When a neutral vanadium vacancy defect in V2AlC MAX phase (P6_3/mmc) (32-atom host supercell, chemical potentials taken from the elemental phases) is calculated with PET-MAD-S 1.6 (machine-learned potential), the E_f is 3.54 eV. We ran GGA-PBE on substitutional phosphorus on the sulfur site in GeSnSTe (R3m) (1/7 substitution) (remark: doubtful) and found that its substitutional energy is 1.00 eV.